Calculated properties

the gas-phase reaction InMe3(CO) → InMe3 + CO was studied in ωB97M(2)//PBE0-D3(BJ) (remark: this method missed its lab check), where its bond dissociation enthalpy at 298 K equals 16.9 kJ/mol.

A nitrogen–silicon divacancy (VN–VSi) in beta-Si₃N₄ (on the N site with 3 Si neighbours at a mean 1.74 Å, net spin 0 μB at charge -1 and 1 μB at charge -2, in a metastable form at charge -2) was studied in HISS + one-dimensional multiphonon theory with HSE06 coupling (remark: a lower electronic state was found; one charge is never the lowest (negative U); one vibration describes it poorly; near or past the s-wave limit, so it only shows fast capture; such values missed their lab check badly, and real capture can be far faster), where its direct multiphonon capture cross-section at 300 K (hole capture at charge -2) equals 1.9e-13 cm².

The initial uptake of methoxo(methyl)bis(methylcyclopentadienyl)hafnium after the inhibitor acetylacetone (enol) (100 Pa; a layer with a one-molecule gap in each cell wherever it stays) on clean Cu(111) surface versus an a-SiO₂ surface with 4.1 OH groups per nm² (precursor at 10 Pa) was studied in transition-state theory on r2SCAN+rVV10 (no better than guessing on published processes) (remark: this method missed its lab check on sticking probabilities; first steps on ideal surfaces, not a film's selectivity; one patch of a glass that a learned potential made; the limits are for a further step that takes 1 s or no time; the reference surface relaxed to a lower form; the slab has a lower form; this approach missed its lab check on selectivity; uptake on Cu(111) is rough), where its lower limit of log10 of the uptake rate on Cu(111) over that on SiO2 (150 °C) equals -12.6, its lower limit of log10 of the uptake rate on Cu(111) over that on SiO2 (250 °C) equals -13.1, its lower limit of log10 of the uptake rate on Cu(111) over that on SiO2 (350 °C) equals -12.9, its upper limit of log10 of the uptake rate on Cu(111) over that on SiO2 (150 °C) equals -9.6, its upper limit of log10 of the uptake rate on Cu(111) over that on SiO2 (250 °C) equals -8.4 and its upper limit of log10 of the uptake rate on Cu(111) over that on SiO2 (350 °C) equals -7.0.

Within r2SCAN-D4/SMD//B3LYP-D4, the aqueous cleavage of the Ti-O bond of TiF3-OTi(OH)3 (a cluster model of TiO2) by F⁻ (3 further explicit waters, etchant at 1 mol/L, a path on which the metal first binds the new group) (remark: this method missed its lab check; includes the metal's uptake of water; the metal may hold too few waters; forms with a further bridge, which can be much lower, were left out) is found to have a Gibbs energy of the reactant complex relative to the separated reactants (25 °C) of -41.6 kJ/mol, a Gibbs energy of the first transition state relative to the separated reactants (Ti-F forms and H transfer, 25 °C) of -15.3 kJ/mol, a Gibbs energy of the first intermediate relative to the separated reactants (with the bond whole and a new group other than water on the metal, 25 °C) of -72.5 kJ/mol, a Gibbs energy of the second transition state relative to the separated reactants (3 H transfers, 25 °C) of -33.3 kJ/mol, a Gibbs energy of the second intermediate relative to the separated reactants (with the bond whole and a new group other than water on the metal, 25 °C) of -50.9 kJ/mol and a Gibbs energy of the third transition state relative to the separated reactants (Ti-O breaks, 25 °C) of -27.3 kJ/mol.

Within HISS, the N_O defect in amorphous InGaZnO₄ (at an O site originally bonded to In at 2.05 Å, In at 2.06 Å, In at 2.12 Å) (remark: a learned potential made the glass; not checked against measurements, and a related check on crystals missed; one site in one model) is found to have a reaction energy of filling the O vacancy (negative if favourable) (from ½N2, charge 0 when empty and -1 when filled, Fermi level at the conduction band minimum) of 0.06 eV and a reaction energy of filling the O vacancy (negative if favourable) (from ½N2, charge +2 when empty and -1 when filled, Fermi level at the conduction band minimum) of -0.19 eV.

Within r2SCAN with half a core hole, an O atom (neighbours Ga at 1.85 Å (which has 4 O), Ga at 1.96 Å (4 O), Zn at 2.05 Å (4 O), Zn at 2.13 Å (5 O)) in a-In–Ga–Zn–O with cation ratio In:Ga:Zn = 1:3:6 (defect-free, quenched sample 1, 1 eV broadening, energy scale calibrated to ZnO's measured peak) (remark: such values missed their lab check; a learned potential made the glass) is found to have an onset of the O K-edge absorption (where the cross-section reaches 0.25 Mb) of 533.06 eV, a centroid of the O K-edge absorption (over 528 to 548 eV) of 539.02 eV, a peak energy of the O K-edge absorption (1st of 2 peaks) of 536.0 eV and a peak energy of the O K-edge absorption (2nd of 2 peaks) of 538.3 eV.

gaseous Ni(iPr-amd) (name: (N,N'-diisopropylacetamidinato)nickel) was studied in ωB97M-V//ωB97X-D3(BJ) (remark: not checked against measurements; spin-contaminated; lacks the spin-orbit correction), where its adiabatic electron affinity (the anion is rearranged) equals 0.44 eV.

an isolated neutral Co–Hf atom pair (lowest electronic state found, positive if the Hf end is positive) was studied in scalar-relativistic r2SCAN, where its dipole moment (0.3 Å apart) equals -0.41 D, its dipole moment (0.35 Å apart) equals 0.60 D, its dipole moment (0.4 Å apart) equals -0.52 D, its dipole moment (0.45 Å apart) equals -0.30 D, its dipole moment (0.5 Å apart) equals -0.01 D and its dipole moment (0.6 Å apart) equals 3.88 D.